TiPS (space group P4/nmm) was studied in SG4, where its computed band gap equals 0.00 eV. Within PBEsol, AgLa$_2$Zn$_3$Al$_4$ (space group P-4m2) is found to have a resistivity at 300 K of 19.1 μΩ cm. Within r2SCAN, Ba$_2$CaSe$_3$ (space group P-3m1) is found to have an elastic Debye temperature of 240.3 K. full-Heusler Ba$_2$AuSb (+1.5% biaxial strain in the (001) plane) was studied in TM, where its energy relative to the unstrained cell equals 3.402 meV/atom and its mean in-plane stress, positive in tension equals 1.095 GPa. ordered K$_{0.5}$Na$_{0.5}$MgGe$_2$O$_5$F (space group C2/m) was studied in HSE06, where its energy of formation equals -2.24 eV per atom. Within r2SCAN, L21 ScCo$_2$Sn (+3% biaxial strain in the (001) plane) (remark: doubtful) is found to have an energy relative to the unstrained cell of 19.76 meV/atom. Within HSE06, Hf$_4$PdGa (space group I422) is found to have a density of states within about 0.2 eV of the Fermi level of 0.673 states/eV per atom. AgZrZn$_2$ (space group Amm2) was studied in BEEF-vdW, where its energy of formation equals -0.11 eV per atom. Within SCAN0, NaScBi$_2$O$_6$ (space group R3) (-1.5% biaxial strain in the (0001) plane) is found to have a computed band gap of 2.74 eV. Within LDA, Zr2VFe3 (space group R-3m) (at 16 GPa) (remark: doubtful: it relaxed to a cell whose proportions differ from the given one's by over 8%) is found to have a volume of 12.6 Å³ per atom. TaVGa2 (space group Amm2) (-0.8% biaxial strain in the (001) plane) was studied in r2SCAN (remark: without LO-TO splitting), where its top optical phonon equals 317 cm⁻¹. Within PBEsol, ordered Mg$_{0.8}$Zn$_{0.2}$Te (space group R3m) is found to have an energy of formation of -0.73 eV per atom. Within HSE06, ordered CaTe$_{0.25}$Se$_{0.75}$ (space group R-3m) (on the lattice of Sr4TeSe3) is found to have a computed smallest direct gap of 2.750 eV. Within PET-MAD-S 1.6 (machine-learned potential), CuBiO$_4$ (space group I-4) (remark: doubtful: the cell is unstable against strain in DFT) is found to have an elastic constant C11 of 97.72 GPa, an elastic constant C12 of -11.42 GPa, an elastic constant C13 of 21.91 GPa, an elastic constant C33 of 50.03 GPa and an elastic constant C44 of 7.51 GPa. Within r2SCAN, SrRu$_2$Ge$_2$ (space group I4/mmm) is found to have a density of states within about 0.4 eV of the Fermi level of 0.451 states/eV per atom. Within HSE06, Ba$_3$Sr$_4$O$_7$ (space group Immm) (-3.6% uniaxial strain along [001], other dimensions held) is found to have a computed smallest direct gap of 3.772 eV.